Q: What does HSE06 give for a phosphorus-for-silicon substitution paired with a silicon vacancy in 4H-silicon carbide (global-minimum configuration found for each charge state) (remark: not checked against measurements)?
A: The defect level E(-1/-2) − Ev, hydrostatic strain with ΔV/V₀ = -1.5% is 2.380 eV, the defect level E(-1/-2) − Ev, hydrostatic strain with ΔV/V₀ = +1.5% is 2.333 eV, the (-1/-2) charge transition level above the VBM at -2% biaxial strain in the (001) plane is 2.315 eV, the (-1/-2) charge transition level above the VBM at +2% biaxial strain in the (001) plane is 2.229 eV, the thermodynamic transition level (-1/-2) relative to the valence band maximum, uniaxial stress along [100] giving -1% strain, energetically preferred orientation is 2.288 eV and the thermodynamic transition level (-1/-2) relative to the valence band maximum, uniaxial stress along [100] giving +1% strain, energetically preferred orientation is 2.299 eV.

Task: estimate the HSE06 result for a carbon-for-oxygen substitution paired with a calcium-for-aluminum substitution in corundum (aluminum oxide) (global-minimum configuration found for each charge state) (remark: the pair may not be bound; the supercell may bias an open shell's anisotropy; not checked against measurements).
Answer: defect level E(-1/-2) − Ev, hydrostatic strain with ΔV/V₀ = -1.5% 4.775 eV, defect level E(-1/-2) − Ev, hydrostatic strain with ΔV/V₀ = +1.5% 4.643 eV, (-1/-2) charge transition level above the VBM at -2% biaxial strain in the (001) plane 4.854 eV, (-1/-2) charge transition level above the VBM at +2% biaxial strain in the (001) plane 4.355 eV, thermodynamic transition level (-1/-2) relative to the valence band maximum, uniaxial stress along [100] giving -1% strain, energetically preferred orientation 4.753 eV and thermodynamic transition level (-1/-2) relative to the valence band maximum, uniaxial stress along [100] giving +1% strain, energetically preferred orientation 4.670 eV

Task: estimate the HSE06 result for a fluorine-for-oxygen substitution paired with a titanium-for-magnesium substitution in MgO (magnesium oxide) (Fm-3m) (global-minimum configuration found for each charge state) (remark: the supercell may bias an open shell's anisotropy; not checked against measurements).
Answer: defect level E(+1/0) − Ev, hydrostatic strain with ΔV/V₀ = -1.5% 6.266 eV, defect level E(+1/0) − Ev, hydrostatic strain with ΔV/V₀ = +1.5% 6.188 eV, defect level (+1/0) above Ev with -2% biaxial strain in the (001) plane, in the energetically preferred orientation 6.208 eV, defect level (+1/0) above Ev with +2% biaxial strain in the (001) plane, in the energetically preferred orientation 6.022 eV, thermodynamic transition level (+1/0) relative to the valence band maximum, uniaxial stress along [110] giving -1% strain, energetically preferred orientation 6.185 eV and thermodynamic transition level (+1/0) relative to the valence band maximum, uniaxial stress along [110] giving +1% strain, energetically preferred orientation 6.135 eV

Task: estimate the HSE06 result for C on Si's site next to interstitial K in alpha-quartz SiO2 (P3221) (in its lowest form at each charge) (remark: the supercell may bias an open shell's anisotropy; depends on the cell's size; not checked against measurements).
Answer: defect level E(+1/0) − Ev, hydrostatic strain with ΔV/V₀ = -1.5% 5.223 eV, defect level E(+1/0) − Ev, hydrostatic strain with ΔV/V₀ = +1.5% 4.943 eV, (+1/0) charge transition level above the VBM at -2% biaxial strain in the (001) plane 5.429 eV, thermodynamic transition level (+1/0) relative to the valence band maximum, uniaxial stress along [100] giving -1% strain, energetically preferred orientation 5.198 eV and thermodynamic transition level (+1/0) relative to the valence band maximum, uniaxial stress along [100] giving +1% strain, energetically preferred orientation 5.008 eV